{"compound": "yttrium scandium oxide YSc2O3", "space_group": "P-3m1, no. 164", "method": "SCAN+rVV10", "remark": "doubtful: it includes the strain energy of another functional's geometry", "ΔEf [eV/atom]": -3.19}
{"compound": "BaSBr", "space_group": "Immm", "method": "DFT-PBEsol", "ΔEf [eV/atom]": -1.91}
{"compound": "ordered Si1.5Sn0.5C", "space_group": "P3m1, no. 156", "method": "MACE-MPA-0 (machine-learned potential)", "ΔEf [eV/atom]": 0.37}
{"compound": "Ba4PbSeI2", "space_group": "P2/m, no. 10", "method": "WC", "ΔEf [eV/atom]": -1.50}
{"compound": "Co6BPb2", "space_group": "P-62m, no. 189", "method": "DFT-PBEsol", "ΔEf [eV/atom]": 0.28}
{"compound": "iron aluminum germanide Fe5Al4Ge", "space_group": "P4/mmm, no. 123", "method": "DFT-PBEsol", "ΔEf [eV/atom]": -0.33}
{"compound": "lanthanum scandium aluminum oxide LaScAl2O6", "space_group": "P4/mmm, no. 123", "method": "DFT-r2SCAN", "ΔEf [eV/atom]": -3.43}
{"compound": "SrZn2Te3", "space_group": "P-3m1", "method": "WC", "ΔEf [eV/atom]": -0.59}
{"compound": "zinc rhodium fluoride ZnRhF6", "space_group": "P-3, no. 147", "method": "DFT (LDA)", "remark": "doubtful: it includes the strain energy of another functional's geometry", "ΔEf [eV/atom]": -2.05}
{"compound": "niobium sulfide NbS", "space_group": "I41md, no. 109", "method": "PET-MAD-S 1.6 (machine-learned potential)", "ΔEf [eV/atom]": -1.10}
{"compound": "lead rhodium fluoride PbRhF6", "space_group": "R-3, no. 148", "method": "SevenNet-l3i5 (machine-learned potential)", "ΔEf [eV/atom]": -1.91}
{"compound": "Sn2BiTeSe3", "space_group": "C2, no. 5", "method": "DFT-HSE06", "remark": "doubtful: it includes the strain energy of another functional's geometry", "ΔEf [eV/atom]": -0.28}
{"compound": "Fe-Co-Pd-Ni compound Fe4CoPdNi2", "space_group": "I4/mmm, no. 139", "method": "DFT-r2SCAN", "remark": "doubtful: it includes the strain energy of another functional's geometry", "ΔEf [eV/atom]": -0.04}
{"compound": "Zn6S2SeTe3", "space_group": "P3m1, no. 156", "method": "PET-OMat-S (machine-learned potential)", "ΔEf [eV/atom]": -0.57}
{"compound": "Ru3Co3Pt2Ni2", "space_group": "P4mm", "method": "DFT-PBEsol", "ΔEf [eV/atom]": 0.07}
{"compound": "Ta3Si5C8", "space_group": "P3m1", "method": "PET-OMat-S (machine-learned potential)", "ΔEf [eV/atom]": 0.01}